| Formula | Symmetry | Theory | Hole deformation potential [eV] |
|---|---|---|---|
| InGa₁₂AlN₁₄ | Pmc2₁ | strained cells' levels (r2SCAN, without spin-orbit coupling) | 2.1 |
| Zn₂WO₄ | C2/c | strained cells' levels (r2SCAN, without spin-orbit coupling) | 3.6 |